First-principles data

According to DFT-r2SCAN, ordered Ag3In0.5Al0.5 (R-3, rhombohedral) has a density of states within about 0.2 eV of the Fermi level of 0.231 states/eV per atom.
According to optPBE-vdW, the (11-20) surface of ZrNiCuAl (P-6m2) (6.2 Å film) has a density of states within about 0.2 eV of the Fermi level of 0.889 states/eV per atom.
At the r²SCAN+rVV10 level, a (10-10)-oriented surface of Ni2AuCuSn4 intermetallic (P-3m1, trigonal) (t_film = 3.5 Å) shows a density of states within about 0.2 eV of the Fermi level of 0.605 states/eV per atom.
According to MVS, a (111)-oriented surface of L12 CrPt3 (Pm-3m, cubic) (t_film = 8.9 Å) (remark: doubtful) has a density of states within about 0.2 eV of the Fermi level of 1.222 states/eV per atom.
According to DFT-HSE06, a (001)-oriented surface of Ta2Mn intermetallic (I4/mmm, tetragonal) (t_film = 9.7 Å) has a density of states within about 0.2 eV of the Fermi level of 0.630 states/eV per atom.
According to DFT (LDA), titanium tin sulfide (TiSn2S6) (P-31m, trigonal) (remark: doubtful: it relaxed to a cell whose proportions differ from the given one's by over 8%) has a density of states within about 0.2 eV of the Fermi level of 0.267 states/eV per atom.
According to HSEsol, a (110) film of cobalt zinc silicide (Co2ZnSi) (around 11 Å in thickness, indices relative to the ordered structure's axes, outermost Co exchanged for Ir) has a density of states within about 0.2 eV of the Fermi level of 0.307 states/eV per atom.
At the DFT-r2SCAN level, the (010) surface of VMo3 (Immm) (8.7 Å film) (remark: doubtful) shows a density of states within about 0.2 eV of the Fermi level of 0.737 states/eV per atom.
At the N12 level, a (101)-oriented surface of Sr2Cu intermetallic (I4/mcm, tetragonal) (t_film = 10.3 Å) shows a density of states within about 0.2 eV of the Fermi level of 0.840 states/eV per atom.
According to DFT-HSE06, a (110) film of Zr8Sn intermetallic (~14 Å slab cut parallel to {100} of the cubic parent structure, with Hf occupying the outermost Zr sites) has a density of states within about 0.2 eV of the Fermi level of 1.260 states/eV per atom.
At the DFT-HSE06 level, Y2Pt2In intermetallic (P4/mbm, tetragonal) (remark: doubtful) shows a density of states within about 0.2 eV of the Fermi level of 0.406 states/eV per atom.
According to HISS, a (110)-oriented surface of Zr5RhZn4 intermetallic (P4/mmm, tetragonal) (t_film = 9.4 Å) has a density of states within about 0.2 eV of the Fermi level of 0.563 states/eV per atom.
At the DFT-PBEsol level, a (010)-oriented surface of Hf3Ni2Zn9 intermetallic (Immm, orthorhombic) (t_film = 9.1 Å) shows a density of states within about 0.2 eV of the Fermi level of 0.619 states/eV per atom.
At the rev-vdW-DF2 level, Au5Zn2Al2 intermetallic (C2/m, monoclinic) shows a density of states within about 0.2 eV of the Fermi level of 0.255 states/eV per atom.
According to DFT-HSE06, a (110) film of YScIrZn intermetallic (t ≈ 10 Å, outermost Sc atoms replaced with Lu) has a density of states within about 0.2 eV of the Fermi level of 0.600 states/eV per atom.
According to DFT-r2SCAN, a (0001)-oriented surface of Ta2Mo3 intermetallic (R-3m, rhombohedral) (t_film = 9.3 Å) has a density of states within about 0.2 eV of the Fermi level of 1.047 states/eV per atom.